| formula | symmetry | theory | formation energy [eV atom⁻¹] |
|---|---|---|---|
| AlIn$_8$Mg$_2$ | P4/mmm, No. 123 | DFT-r2SCAN | 0.0 |
| ordered Cr$_2$Ga$_{0.5}$Al$_{0.5}$ | P4/mmm, No. 123 | DFT-r2SCAN | -0.1 |
| C8H12MnN2O4S | Pmc21 | r²SCAN+rVV10 | -0.5 |
| Li$_3$O$_{10}$P$_2$V$_2$ | P$\bar{1}$, No. 2 | r²SCAN+U | -2.6 |